Computed values

MoGeSi [I4mm] / AM05 / electronic DOS in a window of about ±0.4 eV centered on the Fermi energy 0.196 states/eV per atom